We ran HISS on a (11-20)-oriented MnPbTeO6 surface [P312, No. 149] (7.7 Å film) (remark: not the ground state) and found that its electron affinity (EA) is 4.9 eV.